Computed values

* Fm-3m BaF2(111) on R-3m Al4C3(0001): r2SCAN+rVV10 work of separation 0.604 J/m², shortest distance across 1.91 Å, interface dipole -1.38 eV
* NaCl(100)/TiO2(100) (P42/mnm) interface, lattice match 3: r2SCAN+rVV10 work of separation 0.263 J/m², shortest distance across 2.39 Å, interface dipole -0.516 eV
* rhombohedral Al2O3(0001)/InAs(111)A interface: r2SCAN+rVV10 work of separation 0.858 J/m², shortest distance across 2.36 Å, interface dipole -0.532 eV
* YCu5(10-10)/cubic HfO2(111) interface: r2SCAN+rVV10 (remark: this method failed a lab check: work of separation) work of separation 1.63 J/m²
* Ru(0001)/YAlO3(100) interface: r2SCAN+rVV10 (remark: this method failed a lab check: a work of adhesion's change between two substrates) work of separation 1.59 J/m², work of adhesion (at most twice the metal's surface energy) 1.59 J/m², contact angle 121 degrees
* LiF(100)/tetragonal GeO2(100) interface, lattice match 2: r2SCAN+rVV10 work of separation 0.577 J/m², shortest distance across 1.88 Å, interface dipole -1.10 eV
* Ir(111)/ZnAl2S4(110) interface: r2SCAN+rVV10 (remark: this method failed a lab check: work of separation) work of separation 1.60 J/m²
* P21/c HfO2(111) on P-4m2 AlInAs2(100) [zincblende (110)]: r2SCAN+rVV10 work of separation 1.15 J/m², shortest distance across 1.83 Å, interface dipole -1.02 eV